With MS2, we obtain for BaZn2Al (R-3m) an E_f of -0.17 eV per atom.
With r2SCAN meta-GGA, we obtain for In2 K1 (Imma) (remark: without LO-TO splitting) a maximum zone-center phonon frequency (no LO-TO splitting) of 131 cm^-1.
With HSE06 hybrid DFT, we obtain for IrCoNi2Si2 (P4mm) (remark: doubtful: the run may have ended in a false, metastable or unconverged electronic or spin state) a density of states within about 0.2 eV of the Fermi energy of 0.197 states/eV per atom and a spin polarization near E_F of -46.85 %.
With HISS, we obtain for Fe1 Ni4 Pt1 (P2/m) a theoretical bandgap energy of 0.00 eV.
Calculations on C1 N1 Ta2 Ti2 (P-3m1) with HSE06 hybrid DFT yield a single-crystal elastic constant C33 of 515.7 GPa, a single-crystal elastic constant C44 of 124.0 GPa, a Poisson's ratio ν_H in the Hill approximation of 0.227, a longitudinal wave speed c_L in a polycrystal of 6.687 km/s, a polycrystalline transverse sound velocity of 3.972 km/s and a Debye temperature (elastic) of 557.3 K.
Calculations on Rh3PtGa2 (P2/m) with MACE-MPA-0 (machine-learned potential) (remark: without LO-TO splitting) yield a maximum zone-center phonon frequency (no LO-TO splitting) of 222 cm^-1.
With GGA-PBEsol, we obtain for Au1 Si1 Sr1 (P-6m2) a density of states within about 0.2 eV of the Fermi energy of 0.534 states/eV per atom, a mean Fermi velocity ⟨v_F⟩ of 5.546 10⁵ m/s, a G_H of 31.00 GPa, an E_VRH of 80.71 GPa, a single-crystal elastic constant C11 of 136.8 GPa and a single-crystal elastic constant C12 of 67.87 GPa.
With GGA-PBEsol, we obtain for Al3 Cu2 La1 (P6/mmm) (remark: without LO-TO splitting) a maximum zone-center phonon frequency (no LO-TO splitting) of 416 cm^-1.